half-Heusler MgPtSb in F-43m was studied in r²SCAN (remark: not checked against measurements), where its ρ₀λ product (constant mean free path approximation) equals 11.5 ×10⁻¹⁶ Ω m².